First-principles data

Formula, Space group, Case, Method, Remark, Result
rhombohedral BiAlO₃, -, uniaxial [112̄0] strain of +2.4%, PBEsol, -, theoretical smallest valence-to-conduction band gap at the same k-point 2.668 eV
CoIr₂Si₄, #12, lattice fixed to that of CoIr₂Ge₄, r2SCAN, -, mean nearest-neighbor separation 2.440 Å; avg. NN distance at the Si site (5 neighbors) 2.486 Å
Al₃N₂As, #36, +0.75% equibiaxial strain in (001), PBEsol, -, hole eff. mass (directional harmonic avg.) 0.927 m_e; strain-induced change in total energy 1.368 meV/atom; direction-averaged in-plane stress σip (positive for tension) 2.214 GPa
C2H4Sb4, Cc, -, rVV10, -, formation energy from the elements 0.17 eV atom⁻¹
Cd₅ZnSSe₅, #156, -, SevenNet-0 (machine-learned potential), -, VRH shear modulus G 12.95 GPa; VRH-averaged elastic modulus E 35.51 GPa; stiffness matrix element C11 61.82 GPa; stiffness matrix element C12 39.15 GPa; stiffness matrix element C13 33.29 GPa; stiffness matrix element C33 77.61 GPa
CoPSe (cobalt phosphoselenide), #198, lattice fixed to that of CoPS, CAM-B3LYP, -, theoretical smallest valence-to-conduction band gap at the same k-point 4.900 eV
IrTl₂BiO₈, #65, -, AM05, -, electronic DOS in a window of about ±0.4 eV centered on the Fermi energy 0.327 states/eV per atom; spin polarisation near the Fermi level 16.75 %; largest single-site spin moment (m_max) 0.466 μ_B
RbTaCl₆, #166, -, LDA, doubtful: the result may owe much to the strain of another method's geometry, conduction-band effective mass 1.99 m_e
IrSbTe, Pmn21, -, r2SCAN, -, formation energy from the elements -0.50 eV atom⁻¹
InCoF₆, #148, -, HSE06, -, net magnetic moment μ 0.50 μB/atom
TaMoIrRh, #47, -, HSE06, -, Debye temperature derived from elastic moduli 393.8 K
C₁₂H₈AgN₅O₃, #5, 4 GPa, LDA, -, hole eff. mass (directional harmonic avg.) 3.247 m_e
Pd₃ZnO₆, #65, -, CAM-B3LYP, doubtful, strong optical absorption onset E_onset at 10 μm⁻¹ 4.554 eV; reflectivity at 589 nm 21.57 %; refractive index n (λ = 589 nm) 2.734; extinction coefficient k at 589 nm 0.000; refractive index n (λ = 193 nm) 2.946; extinction coefficient k at 193 nm 2.174
ScGaN2, P-3m1, on the lattice of InGaN2, LDA, -, hole eff. mass (directional harmonic avg.) 0.583 m_e
Nb6MnMg, Pm-3, -0.8% uniaxial strain along [111], MACE-MPA-0 (machine-learned potential), -, atomic volume 17.7 Å3/atom
Al₂PbZrO₆, #146, "R3 ordering, 54% unlike pairs", HSE06, -, theoretical bandgap energy 4.09 eV